DFT results

- LaIn3 (space group Pm-3m): MACE-MPA-0 (machine-learned potential) lowest optical-branch frequency at the BZ center (negative for an imaginary mode) 66.78 1/cm